Simulation summary

[a mean-field microkinetic model on rev-vdW-DF2 (worse than guessing on published processes)] thermally activated ALD of ruthenium on Ru(0001) using Ru(η6-C6H5Et)(η4-1,3-C6H8)/N₂O cycles, doses: 10 Pa for 2 s then 100 Pa for 10 s, with 5 s purges, PhEt: ethylbenzene, chd: 1,3-cyclohexadiene (remark: this model missed its lab check; the model has no sink for the precursor's carbon, so any that stays limits growth; self-limited growth, with solid C favoured): net Ru gain per ALD cycle at a substrate temperature of 300 °C = 1.2 atoms/nm²